First-principles data

## Na$_{4}$CdAs$_{2}$ (R$\bar{3}$m, #166), +1.2% biaxial strain in the (0001) plane
TASK results
orientationally averaged effective hole mass (harmonic average): 1.000 mₑ